Computed values

| Compound | Symmetry | Case | Theory | Remark | Result |
|---|---|---|---|---|---|
| hydrogen at the Σ3 (112)[1-10] symmetric tilt grain boundary in fcc copper | - | site of lowest segregation energy, one solute atom per 0.63 nm² | r²SCAN | - | solute-to-nearest-Cu distance for the H solute 1.73 Å; Q_Bader(H solute) -0.27 e; Voronoi volume of the H solute 6.9 Å3 |
| free-standing (0001) film of 6 cation layers cut from layered hexagonal (P63/mmc) AlN | - | indexed with a = 3.3 Å, b = 3.3 Å, c = 4.1 Å, no adsorbates | r2SCAN+rVV10 | not checked against measurements; the k-mesh can miss a band edge | E_vac − E_CBM(bulk) averaged over both faces 0.97 eV |
| first transition state (TS1) in the aqueous reaction of H2O with Si(OSiH3)3-OSiH3 (SiO2 model cluster, Si-O bond cleavage) | - | 3 further explicit waters, in pure water, associative path; at this point: Si-O forms | ωB97M-V/SMD//B3LYP-D4 | - | Si–O(leaving group) Wiberg bond index 0.70; IAO partial charge of the central Si 1.88 e; intrinsic atomic orbital (IAO) charge of the departing oxygen -1.01 e; Wiberg bond index (WBI) for the incipient Si–O bond 0.25 |
| α-quartz SiO2 | - | N_{O}–Sn_{Si} complex, charge 0, spin 1/2, about C1 symmetry, nucleus: O with 2 Si at 1.62 Å, 2.79 Å from the atom with the most spin | PBEsol on HSE06 geometries | - | Fermi contact hyperfine coupling a_iso of ¹⁷O 1.66 MHz; ¹⁷O anisotropic hfi parameter (A∥ − a)/2 -2.32 MHz; C_Q(¹⁷O) -4.82 MHz; site spin magnetisation (Voronoi-cell integration) 0.012 electrons |
| H-passivated Si0.5Ge0.5(100)-2×1 surface with one H atom per dimer atom | - | band of the rock of CH3 bonded to N (the 2nd highest in wavenumber of 3 such; 3 modes per cell) at the reacting site after the step Si-H* + Hf(NMe2)4 → Si-Hf(NMe2)3* + HNMe2, A_cell = 1.2 nm² | GGA-PBEsol | not checked against measurements; one random arrangement of the alloy; the product may have lower forms | surface-normal component of the infrared intensity per cell 4.1 km/mol |
| monoclinic ZrO2(-111), hydroxylated (4.5 bridging OH per nm²) | - | reaction [C5H7O2]* + MoO2Cl2 → Cl* + [C5H7O2]MoO2Cl* at a full inhibitor layer of acetylacetone (enol) (bound by Hacac + OH* → C5H7O2* + H2O; 3.0 per nm²), lateral cell area 1.33 nm², under 10 Pa of gas | transition-state theory on HSE06-D3(BJ)//r2SCAN+rVV10 | not checked against measurements; an unconfirmed saddle; the product can fall back, so it assumes a further step that takes 1 s; with estimated vibrations | base-10 logarithm of the per-site net rate in s⁻¹ at 250 °C, assuming no competing reactions -8.3; base-10 logarithm of the per-site net rate in s⁻¹ at 400 °C, assuming no competing reactions -9.7; base-10 logarithm of the per-site net rate in s⁻¹ at 550 °C, assuming no competing reactions -10.6 |
| PbCa | No. 123 | structure optimized with r2SCAN | LAK | the lattice has imaginary phonons at 295 K in one or more functionals | resistivity–mean free path product for transport along a, constant-λ approximation 11.2 ×10⁻¹⁶ Ω m²; c-axis ρ₀λ figure of merit in the constant-mean-free-path approximation 35.5 ×10⁻¹⁶ Ω m²; ρ·λ (constant-MFP model, with ρ taken as 3/Tr σ) 14.5 ×10⁻¹⁶ Ω m² |
| gaseous MoMe5⁻ | - | triplet, anion of: pentamethylmolybdenum | ωB97X-D3(BJ) | - | minimum center–ligand bond length r(Mo–C) 2.121 Å; longest center-to-ligand Mo–C distance 2.260 Å; smallest C–Mo–C bond angle 90 °; θ_max(C–Mo–C) 180 ° |
| Rh⁺ + O + 2e⁻ channel of gas-phase RhO electron ionization | - | - | B2GP-PLYP-D3(BJ)//ωB97X-D3(BJ) | not checked against measurements; an atom's spin-orbit lowering may be too small | thermochemical onset at 0 K 11.66 eV |
| a stack of amorphous Al2O3 on amorphous InGaZn4O7 | - | interface 2 | HSE | one small model of the interface; this method missed its lab check | E_V(a-InGaZn4O7) − E_V(a-Al2O3) 0.10 eV; conduction band edge offset between amorphous InGaZn4O7 and amorphous Al2O3 (positive when the InGaZn4O7 edge is lower) 2.86 eV |
| a-InGaZnO4 | - | O atom (bonded to 1 In, 2 Ga and 1 Zn; 3.11 Å from the defect) at an O vacancy (charge 0; the missing O was bonded to 3 In and 1 Ga; nearest metals In at 1.9 Å, In at 2.0 Å, In at 2.5 Å, Ga at 2.5 Å and Ga at 2.9 Å) | LAK on r2SCAN geometries | such values missed their lab check; a learned potential made the glass | C_Q(¹⁷O) -1.98 MHz |
| gas-phase dissociative electron attachment e⁻ + MoO(OEt) → Mo(OEt)⁻ + O | - | - | ωB97M-V//ωB97X-D3(BJ) | not checked against measurements | thermochemical onset at 0 K 5.87 eV |